* clean platinum (111) versus OH-terminated amorphous SiO2 (4.1 OH/nm²), initial uptake of bis(cyclopentadienyl)dihydridomolybdenum with no inhibitor, precursor pressure at the surface 10 Pa: transition-state theory on rev-vdW-DF2//r2SCAN+rVV10 (no better than guessing on published processes) (remark: this method missed its lab check on sticking probabilities; first steps on ideal surfaces, not a film's selectivity; one patch of a glass that a learned potential made; the slab has a lower form; this approach missed its lab check on selectivity; uptake on Pt(111) may be too high; uptake on SiO2 may be too high) log10 of the uptake rate ratio of Pt(111) to SiO2 at 350 °C 6.5